{"formula": "SnPbHf2O6", "sg": "#160", "xc": "DD-r2SCANH", "calculated band gap [eV]": 4.11}